Crystal & Space group & Method & Bulk modulus [GPa] \\
\hline
orthorhombic CoRh₂ & Pnma, orthorhombic & DFT (r2SCAN) & 236 \\
rhombohedral Cd₁₇Br₃₂ & R3̄, rhombohedral & r2SCAN+rVV10 & 44 \\